Simulation summary

When cubic niobium carbide is calculated with AM05, the mean density of states in a window of roughly ±0.4 eV centred on EF is 0.373 states/eV per atom.
When the neutral point defect V_Pd (next to 8 Mg and 2 Pd) in triclinic Pd₃Mg₉Sr (space group P1̄, #2) (26-atom host supercell) is calculated with r2SCAN, the mean density of states in a window of roughly ±0.4 eV centred on EF is 0.451 states/eV per atom.
We ran HSE06 on trigonal Ga₂NiPd₃La₂ (space group P3m1, #156) and found that its mean density of states in a window of roughly ±0.4 eV centred on EF is 0.465 states/eV per atom.
When Sn substituting for Ga in Fe4CoGa (space group P4/mmm) (1 in 4) is calculated with r2SCAN, the mean density of states in a window of roughly ±0.4 eV centred on EF is 0.587 states/eV per atom, the spin polarization near EF is -48.04 %, the total magnetic moment per cell is 49.05 Bohr magnetons and the largest atomic spin magnetic moment is 2.936 Bohr magnetons.
When L12 Ni₃Pt is calculated with PBEsol, the mean density of states in a window of roughly ±0.4 eV centred on EF is 1.523 states/eV per atom, the spin polarization near EF is -48.49 % and the largest atomic spin magnetic moment is 0.668 Bohr magnetons.
When orthorhombic PtIr₅W₂ (space group Amm2, #38) is calculated with HSE06, the mean density of states in a window of roughly ±0.4 eV centred on EF is 0.499 states/eV per atom.
We ran PBEsol on cubic Co₁₆Ir₄AlTi₃ (space group P4̄3m, #215) and found that its mean density of states in a window of roughly ±0.4 eV centred on EF is 1.268 states/eV per atom, its spin polarization near EF is -53.93 %, its largest atomic spin magnetic moment is 1.479 Bohr magnetons and its alloy formation enthalpy from the F4̄3m parent compounds TiIrCo₄ and AlIrCo₄ is 1.575 meV per atom.
We ran HSE06 on the neutral point defect Rh_La in cubic Rh₄LaMg (space group F4̄3m, #216) (24-atom host supercell) and found that its mean density of states in a window of roughly ±0.4 eV centred on EF is 0.571 states/eV per atom.
When monoclinic Cu₂Pd₆Ge (space group C2/m, #12) is calculated with HSE06, the mean density of states in a window of roughly ±0.4 eV centred on EF is 0.314 states/eV per atom.
We ran PBEsol on a neutral Sb vacancy in Y6GaSb2 (space group P31m) (27-atom cell) and found that its mean density of states in a window of roughly ±0.4 eV centred on EF is 1.367 states/eV per atom.
When the neutral point defect Hᵢ in hexagonal AlAu₅ (space group P6̄2m, #189) (36-atom host supercell) is calculated with BEEF-vdW, the mean density of states in a window of roughly ±0.4 eV centred on EF is 0.296 states/eV per atom.
We ran N12 on the point defect Cu_Zn (site 2 of 3) in orthorhombic Zn₄PdPt₃Ca₂ (space group C222, #21) (1-in-12 replacement) and found that its mean density of states in a window of roughly ±0.4 eV centred on EF is 0.291 states/eV per atom.